When ordered HgS0.5Se0.5 (Pmn21) is calculated with HSE06+D3(BJ) (remark: doubtful: it includes the strain energy of another functional's geometry), the energy relative to the Pmc21 ordering is 1.423 meV atom⁻¹.

We ran MACE-MPA-0 (machine-learned potential) on ScIn2GaO6 (R3) and found that its elastic stiffness c44 is 66.77 GPa, its Poisson's ratio from the Hill-averaged bulk and shear moduli is 0.312, its longitudinal sound speed in the polycrystalline material is 6.510 km s⁻¹, its polycrystalline transverse sound velocity is 3.404 km s⁻¹ and its Debye temperature Θ_D from the average sound velocity is 494.9 K.

When Cd4S2SeTe (R3m) (-1% biaxial strain in the (0001) plane) is calculated with PET-OMat-S (machine-learned potential), the strain energy is 1.511 meV atom⁻¹ and the avg. in-plane stress (+ = tension) is -0.818 GPa.

When KLiTa2Se6 (R3) is calculated with MACE-MPA-0 (machine-learned potential), the atomic volume is 25 Å³/atom.